Computed values

BaSeF (C2/m) | r2SCAN+rVV10 | mean atoms-in-molecules (AIM) basin volume for Ba 24.8 Å3 | mean atoms-in-molecules (AIM) basin volume for Se 33.1 Å3 | mean atoms-in-molecules (AIM) basin volume for F 14.4 Å3
tetragonal LaPuPd$_{2}$As$_{2}$O$_{2}$ (P4mm, tetragonal) | r²SCAN | mean atoms-in-molecules (AIM) basin volume for La 19.4 Å3 | mean atoms-in-molecules (AIM) basin volume for Pu 19.0 Å3 | mean atoms-in-molecules (AIM) basin volume for Pd 18.1 Å3 | mean atoms-in-molecules (AIM) basin volume for As 21.6 Å3 | mean atoms-in-molecules (AIM) basin volume for O 12.8 Å3
gamma-brass Rh$_{2}$Zn$_{11}$ | r²SCAN | mean atoms-in-molecules (AIM) basin volume for Rh 17.5 Å3 | mean atoms-in-molecules (AIM) basin volume for Zn 13.3 Å3
La8Ga2Si (C2/m) | r²SCAN | mean atoms-in-molecules (AIM) basin volume for La 29.4 Å3 | mean atoms-in-molecules (AIM) basin volume for Ga 33.7 Å3 | mean atoms-in-molecules (AIM) basin volume for Si 33.2 Å3
triclinic (C$_{6}$H$_{10}$O$_{4}$N$_{2}$)Cl$_{2}$ (P$\bar{1}$, triclinic) | r2SCAN+rVV10 | mean atoms-in-molecules (AIM) basin volume for C 7.8 Å3 | mean atoms-in-molecules (AIM) basin volume for H 2.3 Å3 | mean atoms-in-molecules (AIM) basin volume for O 16.1 Å3 | mean atoms-in-molecules (AIM) basin volume for N 12.5 Å3 | mean atoms-in-molecules (AIM) basin volume for Cl 32.3 Å3
orthorhombic Sc$_{2}$TiIr$_{3}$ (Cmmm, orthorhombic) | r²SCAN | mean atoms-in-molecules (AIM) basin volume for Sc 9.5 Å3 | mean atoms-in-molecules (AIM) basin volume for Ti 8.9 Å3 | mean atoms-in-molecules (AIM) basin volume for Ir 22.9 Å3
tetragonal Cu$_{3}$GaSe$_{4}$ (I$\bar{4}$2m, tetragonal) | r²SCAN | mean atoms-in-molecules (AIM) basin volume for Cu 14.5 Å3 | mean atoms-in-molecules (AIM) basin volume for Ga 14.7 Å3 | mean atoms-in-molecules (AIM) basin volume for Se 27.4 Å3
monoclinic AgSbH$_{2}$Cl$_{8}$ (C2/m, monoclinic) | r2SCAN+rVV10 | mean atoms-in-molecules (AIM) basin volume for Ag 19.6 Å3 | mean atoms-in-molecules (AIM) basin volume for Sb 12.3 Å3 | mean atoms-in-molecules (AIM) basin volume for H 3.9 Å3 | mean atoms-in-molecules (AIM) basin volume for Cl 30.0 Å3
monoclinic MgPu$_{2}$Cl$_{6}$ (C2/m, monoclinic) | r2SCAN+rVV10 | mean atoms-in-molecules (AIM) basin volume for Mg 5.6 Å3 | mean atoms-in-molecules (AIM) basin volume for Pu 22.9 Å3 | mean atoms-in-molecules (AIM) basin volume for Cl 30.5 Å3
trigonal LaAlMoO$_{6}$ (P312, trigonal) | r²SCAN | mean atoms-in-molecules (AIM) basin volume for La 19.0 Å3 | mean atoms-in-molecules (AIM) basin volume for Al 3.1 Å3 | mean atoms-in-molecules (AIM) basin volume for Mo 8.3 Å3 | mean atoms-in-molecules (AIM) basin volume for O 14.0 Å3
monoclinic Cu$_{3}$SiSeS$_{3}$ (Cm, monoclinic) | r²SCAN | mean atoms-in-molecules (AIM) basin volume for Cu 13.5 Å3 | mean atoms-in-molecules (AIM) basin volume for Si 6.9 Å3 | mean atoms-in-molecules (AIM) basin volume for Se 26.8 Å3 | mean atoms-in-molecules (AIM) basin volume for S 23.6 Å3
monoclinic K$_{2}$Y$_{4}$Cu$_{4}$Se$_{9}$ (C2/m, monoclinic) | r²SCAN | mean atoms-in-molecules (AIM) basin volume for K 20.7 Å3 | mean atoms-in-molecules (AIM) basin volume for Y 15.0 Å3 | mean atoms-in-molecules (AIM) basin volume for Cu 14.8 Å3 | mean atoms-in-molecules (AIM) basin volume for Se 32.6 Å3
orthorhombic RbGdMgTe$_{3}$ (Cmcm, orthorhombic) | r2SCAN+rVV10 | mean atoms-in-molecules (AIM) basin volume for Rb 29.9 Å3 | mean atoms-in-molecules (AIM) basin volume for Gd 18.9 Å3 | mean atoms-in-molecules (AIM) basin volume for Mg 7.0 Å3 | mean atoms-in-molecules (AIM) basin volume for Te 52.7 Å3
tetragonal CaCrNiP$_{2}$ (I$\bar{4}$m2, tetragonal) | r²SCAN | mean atoms-in-molecules (AIM) basin volume for Ca 13.6 Å3 | mean atoms-in-molecules (AIM) basin volume for Cr 10.8 Å3 | mean atoms-in-molecules (AIM) basin volume for Ni 12.7 Å3 | mean atoms-in-molecules (AIM) basin volume for P 22.3 Å3
monoclinic Na$_{2}$Pr$_{4}$O$_{2}$Cl$_{9}$ (P2$_{1}$/m, monoclinic) | r²SCAN | mean atoms-in-molecules (AIM) basin volume for Na 9.9 Å3 | mean atoms-in-molecules (AIM) basin volume for Pr 19.7 Å3 | mean atoms-in-molecules (AIM) basin volume for O 13.0 Å3 | mean atoms-in-molecules (AIM) basin volume for Cl 31.6 Å3
cubic Cs$_{2}$NaRhCl$_{6}$ (Fm$\bar{3}$m, cubic) | r2SCAN+rVV10 | mean atoms-in-molecules (AIM) basin volume for Cs 34.9 Å3 | mean atoms-in-molecules (AIM) basin volume for Na 8.9 Å3 | mean atoms-in-molecules (AIM) basin volume for Rh 13.2 Å3 | mean atoms-in-molecules (AIM) basin volume for Cl 28.8 Å3